First-principles data

## KRbBr2F2 in #67, superlattice, 2/2 stacking
HSE results
average distance d_avg from K to the 5 nearest atoms: 2.752 Å